First-principles data

With r2SCAN, we obtain for Cu1 Ga2 La1 Pt1 (P4/nmm, #129) a N(EF) including spin-orbit coupling of 0.54 per eV per atom.
Calculations on As1 C2 Hf4 Sb1 (P-6m2, #187) with r2SCAN yield a N(EF) including spin-orbit coupling of 0.56 per eV per atom.
Calculations on Au3 Lu1 (Pmmn, #59) with r2SCAN yield a N(EF) including spin-orbit coupling of 0.34 per eV per atom.
With r2SCAN, we obtain for Ba2Ag3Au4In (P-4m2) a N(EF) including spin-orbit coupling of 0.33 per eV per atom.
Calculations on ordered Hf0.5Zr0.5TaSi (I4mm, #107) with r2SCAN yield a N(EF) including spin-orbit coupling of 0.41 per eV per atom and an E_coh (SOC) of 6.72 eV per atom.
With r2SCAN+rVV10, we obtain for Bi1 Mg2 (P4/nmm, #129) a N(EF) including spin-orbit coupling of 0.41 per eV per atom.
Calculations on Fe5 Pd5 Pt2 (C2/m, #12) with r2SCAN yield a N(EF) including spin-orbit coupling of 0.61 per eV per atom.
Calculations on Cu1 Sb7 Zr4 (P4bm, #100) with r2SCAN yield a N(EF) including spin-orbit coupling of 0.42 per eV per atom.
Calculations on Au1 Pt2 V1 (P4/mmm, #123) with r2SCAN yield a N(EF) including spin-orbit coupling of 0.75 per eV per atom.
Calculations on Hf3AlC2 MAX phase with r2SCAN yield a N(EF) including spin-orbit coupling of 0.22 per eV per atom and an E_coh (SOC) of 7.05 eV per atom.
With r2SCAN, we obtain for Mg4 Pt3 Sr2 (P-62m, #189) a N(EF) including spin-orbit coupling of 0.34 per eV per atom.
Calculations on Cr1 Ir2 Rh6 (C2/m, #12) with r2SCAN yield a N(EF) including spin-orbit coupling of 1.06 per eV per atom and an E_coh (SOC) of 5.39 eV per atom.